First-principles data

With r2SCAN, we obtain for Bi-doped SnO₂ (P42/mnm, 6.25% of Sn sites substituted, 1.7×10²¹ cm⁻³) (neutral dopants in a periodic supercell, undoped r2SCAN lattice parameters, without SOC) (remark: not checked against measurements; its carriers are neither clearly free nor bound) a calculated mean energy of the majority-spin Bi s level in the gap (above the valence band edge) of 1.47 eV, a calculated bottom of the majority-spin Bi s level in the gap (above the valence band edge) of 1.13 eV, a calculated top of the majority-spin Bi s level in the gap (above the valence band edge) of 1.61 eV, a filling of the majority-spin Bi s level in the gap of 88 % and a share on Bi of the majority-spin Bi s level in the gap of 31 %.